Simulation summary

| Formula | Symmetry | Case | Functional | Complex binding energy for (La<sub>Hf</sub>-La<sub>Hf</sub>)<sup>×</sup> from La<sub>Hf</sub><sup>×</sup> + La<sub>Hf</sub><sup>×</sup> (positive if bound) [eV] | Complex binding energy for (La<sub>Hf</sub>-La<sub>Hf</sub>)′′ from La<sub>Hf</sub>′ + La<sub>Hf</sub>′ (positive if bound) [eV] |
|---|---|---|---|---|---|
| HfO2 | Pca21 | La on Hf's site next to La on Hf's site | hybrid DFT (HSE06) | 0.43 | -0.11 |